Computed values

When the Cu-S pair (Cu on Mo's site and S on Mo's site) in Mo [Im-3m] (108-site supercell) is calculated with r2SCAN (remark: not checked against measurements; only an order of magnitude, with no vibrational entropy), the base-10 logarithm of the mass-action constant for pair formation at 100 °C (dilute solution, concentrations per host atom) is 3.7 and the base-10 logarithm of the mass-action constant for pair formation at 400 °C (dilute solution, concentrations per host atom) is 2.1.